DFT results

ScGaO3(11-20) surface (R3c, no. 161), 10.3 Å thick layer by LDA → IP 7.14 eV